Computed values

| Compound | Space group | Theory | Remark | net spin moment [μB/atom] | measured |
|---|---|---|---|---|---|
| CsCl-type ScCd | - | PBE | - | 0.00 | - |
| TiP-type zirconium monoarsenide | P63/mmc, no. 194 | r2SCAN | - | 0.00 | - |
| Bi2ZnO2Cl4 | P-4m2 | r²SCAN+rVV10 | - | 0.00 | - |
| K3Sc2V2F13 | I4/mmm, no. 139 | r²SCAN+U | - | 0.00 | - |
| gadolinium(III) chloride | P63/m, no. 176 | r²SCAN+rVV10 | the magnetic order is undecided | 1.75 | saturation moment per atom 1.75 μB |
| Zr2Ni7 | C2/m, no. 12 | PBE | - | 0.00 | - |
| RbKSrWO5 | P4/nmm, no. 129 | r2SCAN | - | 0.00 | - |
| PaNiC2 | P4/nmm, no. 129 | r2SCAN | - | 0.00 | - |
| magnesium indium sulfide | P3m1, no. 156 | r²SCAN+rVV10 | - | 0.00 | - |
| Cd2FeO4 | Pbam, no. 55 | r²SCAN+U | - | 0.57 | - |
| GaCl3 | C2/m | r²SCAN+D4 | - | 0.00 | - |
| Sc5NiSi2 | Amm2, no. 38 | r2SCAN | - | 0.00 | - |
| ZnMn2Se3 | Imm2 | r2SCAN | - | 0.00 | - |
| Cs2AuNbSe4 | Fddd, no. 70 | PBE | - | 0.00 | - |
| Mn4Ni3Pt | P4/mmm, no. 123 | r2SCAN | - | 2.31 | - |
| K3Bi2(PO4)3 | P-3 | HSEsol | - | 0.00 | - |
| NiB2O4 | C2/c | PBE+U | - | 0.00 | - |
| Li2CrReO6 | R3, no. 146 | r²SCAN+U | - | 0.00 | - |
| CuNb2S4 | R3m, no. 160 | r2SCAN | - | 0.00 | - |
| CeAgGe | P63mc | r2SCAN | - | 0.00 | - |
| Mg2FeOsO6 | R3 | r²SCAN+U | - | 0.20 | - |
| Zn2Be4V3N9 | P1, no. 1 | r²SCAN+rVV10 | - | 0.00 | - |
| GdPd3H | P4mm | r2SCAN | the magnetic order is undecided | 0.00 | - |
| Li2ZrBr6 | Fddd, no. 70 | r2SCAN | - | 0.00 | - |
| K4Mn3O4(OH)2 | C2, no. 5 | r2SCAN | - | 0.33 | - |
| Rb2Co2O5 | R32, no. 155 | r2SCAN | - | 0.00 | - |
| PdSb2O6 | P42/mnm, no. 136 | r2SCAN | - | 0.00 | - |
| RbSrCl3 | Pnma | r2SCAN | - | 0.00 | - |
| Sb4Te3Se3 | R3m, no. 160 | r²SCAN+rVV10 | - | 0.00 | - |
| Ba2LaCuInO7 | I4mm, no. 107 | r2SCAN | - | 0.00 | - |
| Tl2MoBr4 | P4/mmm, no. 123 | r²SCAN+U | - | 0.00 | - |
| α-LiAlO2 | R-3m | PBE0 | - | 0.00 | - |